Computed values

* ZnMnSe2 (space group P3m1): PBE maximum atom-resolved spin moment 4.347 Bohr magnetons